Computed values

Crystal & Symmetry & Case & Functional & Result & experiment \\
\hline
Zn₂Hg₂BeSe₅ & I4̄m2 & -2.4% [100] uniaxial strain & PBEsol & lowest zone-center optical phonon frequency (negative if imaginary) 23.00 cm^-1 & - \\
Al₃Ni₂W & P4/mmm & - & PBEsol & lowest zone-center optical phonon frequency (negative if imaginary) 93.08 cm^-1 & - \\
Ga3AlN3As & Pm & +1.2% biaxial strain in the (001) plane & SevenNet-0 (machine-learned potential) & lowest zone-center optical phonon frequency (negative if imaginary) 78.88 cm^-1 & - \\
SrNb2Se6 & C2/m & - & r2SCAN & lowest zone-center optical phonon frequency (negative if imaginary) 38.40 cm^-1 & - \\
monoclinic HfO₂ & P2₁/c & +1% [001] uniaxial strain & r2SCAN & lowest zone-center optical phonon frequency (negative if imaginary) 108.4 cm^-1; orientation-averaged phonon thermal conductivity at room temperature 11.91 W m⁻¹ K⁻¹; average κL at room temperature (isotopically pure) 11.95 W m⁻¹ K⁻¹ & unstrained HfO2 (monoclinic, P21/c): thermal conductivity 1.14 W/(m K) \\
chalcopyrite GaAgS₂ & I4̄2d & -1.2% [110] uniaxial strain & MACE-MPA-0 (machine-learned potential) & lowest zone-center optical phonon frequency (negative if imaginary) 41.52 cm^-1 & - \\
RhCuScSi₂ & I4̄m2 & - & r2SCAN & lowest zone-center optical phonon frequency (negative if imaginary) 131.0 cm^-1 & - \\
Sr2Cu2Ag & Immm & - & PBEsol & lowest zone-center optical phonon frequency (negative if imaginary) 80.14 cm^-1; electron-phonon coupling strength λ 0.328; mean free path of electrons at room temperature 8.167 nm & - \\